r²SCAN gives Ni3Zn4 (P63/m) a shear modulus of 59.1 GPa, a Young modulus of 157 GPa, a lateral contraction ratio ν of 0.33, a mass density of 8.69 g/cm³, a bulk modulus B of 151 GPa and an AU of 0.22.
r²SCAN+rVV10 gives Ca2Ag2BiSb (Pm) a shortest Ca–Ag bond length of 2.90 Å, a shortest Ag–Sb bond length of 2.91 Å and a shortest Ag–Bi bond length of 2.96 Å.
r²SCAN+rVV10 gives Ca5Si2As2 (Cmce) a minimum Si–Si interatomic distance of 2.30 Å and a shortest Ca–As bond length of 2.95 Å.
r²SCAN predicts that La6Fe9Al5 (I4/mcm) has a lanthanum 5d density of states at the Fermi energy per eV per lanthanum atom of 0.96, a lanthanum 4f density of states at the Fermi energy per eV per lanthanum atom of 0.11, an iron 3d density of states at the Fermi energy per eV per iron atom of 0.77 and an aluminum 3p density of states at the Fermi energy per eV per aluminum atom of 0.38.
r²SCAN predicts that BaMg2ZnIn (I4mm) has a shear modulus of 18.9 GPa, a Young modulus of 48.1 GPa, a lateral contraction ratio ν of 0.27, a mass density of 4.34 g/cm³, a bulk modulus B of 35.4 GPa and an AU of 0.76.
r²SCAN gives TiFe5Al4 (P4/mmm) a volume of 12.4 A^3/atom.
r²SCAN predicts that NdRhGe (Pnma) has a mean imaginary dielectric constant ε₂ due to interband transitions at wavelengths of 800 to 2500 nm of 32.
r²SCAN predicts that Ag2Pb2NpO6 (C2/m) has an effective mass of electrons along the crystallographic b axis of 5.0 m_e, a conduction-band effective mass along the [10−1] axis of 5.0 m_e and an effective mass mn* for electrons 3° away from [101] of 6.5 m_e.
r²SCAN gives V4CrFe (C2/m) a shortest V–Cr bond length of 2.50 Å and a shortest V–Fe bond length of 2.51 Å.
r²SCAN+rVV10 predicts that PbBi2Te2Se2 (R-3m) has an EFG asymmetry parameter η at the Te site of 0.00, a Se-site Vzz of 2.10 ×10²¹ V/m² and an EFG asymmetry parameter η at the Se site of 0.00.
r²SCAN+U gives Cs4PuO5 (I4) a number of electrons in occupied 2p states per O atom of 4.8 and an oxygen 2p band centre (filled states only, valence band top at zero) of -1.98 eV.
r²SCAN predicts that MgTa4Rh5 (P4/mmm) has a volume-normalized absorption cross section of a small nanosphere in water (400–700 nm) of 13 μm²/μm³ and a volume-normalized absorption cross section of a small nanosphere in water (700–1350 nm) of 5.7 μm²/μm³.